Simulation summary

GGA-PBEsol gives H at the O position (site 3 of 3) in Ba5Ta4O15 [P-3m1, no. 164] (1 in 15) (remark: doubtful) a cell spin magnetic moment of 0.259 μ_B and a maximum spin magnetic moment on a single atom of 0.059 μ_B. GGA-PBEsol predicts that neutral H in an interstitial position in Ba2MgSeO6 [Fm-3m, no. 225] (40-atom cell) (remark: doubtful) has a cell spin magnetic moment of 0.481 μ_B and a maximum spin magnetic moment on a single atom of 0.072 μ_B. GGA-PBEsol gives N at the S position in SrTlSCl [R3m, no. 160] (1 in 7) a cell spin magnetic moment of 1 μ_B. AM05 gives Pd at the Cu position in delafossite CuAlO2 [R-3m, no. 166] (1 in 16) (remark: doubtful: the moment doesn't fit the electron count, so bands are partly filled on this k-mesh) a cell spin magnetic moment of 0.792 μ_B and a maximum spin magnetic moment on a single atom of 0.272 μ_B. r2SCAN+rVV10 gives a neutral O vacancy (site 1 of 2) in HCrO2 [Cc] (32-atom cell) a cell spin magnetic moment of 0.000 μ_B and a maximum spin magnetic moment on a single atom of 2.515 μ_B. GGA-PBEsol gives Ag substituting for In in In2S3 [R-3c] (1 in 16) a cell spin magnetic moment of 2 μ_B and a maximum spin magnetic moment on a single atom of 0.356 μ_B. LDA gives a neutral K vacancy in K3TeH [Pm-3m] (40-atom cell) (remark: doubtful) a cell spin magnetic moment of 0.005 μ_B and a maximum spin magnetic moment on a single atom of 0.001 μ_B. GGA-PBEsol predicts that Sn at the In position in Ba2RuInO6 [Fm-3m, no. 225] (1 in 4) (remark: not the ground state) has a cell spin magnetic moment of 11.07 μ_B and a maximum spin magnetic moment on a single atom of 1.562 μ_B. HSE06 predicts that Mn at the Sn position in Pd5SnSe [P4/mmm, no. 123] (1 in 4) has a cell spin magnetic moment of 6.649 μ_B and a maximum spin magnetic moment on a single atom of 4.572 μ_B. LDA gives Sn at the Al position in Cs2LiAlCl6 [P-3m1, no. 164] (25% Sn) a cell spin magnetic moment of 1.002 μ_B and a maximum spin magnetic moment on a single atom of 0.305 μ_B. TASK gives Mn at the Cr position in CrN [I4/mmm, no. 139] (1 in 16) (remark: doubtful: the moment doesn't fit the electron count, so bands are partly filled on this k-mesh) a cell spin magnetic moment of 0.724 μ_B and a maximum spin magnetic moment on a single atom of 3.551 μ_B. r²SCAN predicts that Hg at the In position in Li2AgInCl6 [R3, no. 146] (1 in 4) has a cell spin magnetic moment of 1 μ_B and a maximum spin magnetic moment on a single atom of 0.144 μ_B.